Compound & Symmetry & Case & Method & Theoretical largest spacing between adjacent energy levels near the Fermi level [eV] & Theoretical E_LUMO − E_HOMO [eV] \\
\hline
TaNbO5 & Pm & Hf substituting for Ta, 1 in 4 & GGA-PBEsol & 1.761 & 0.000 \\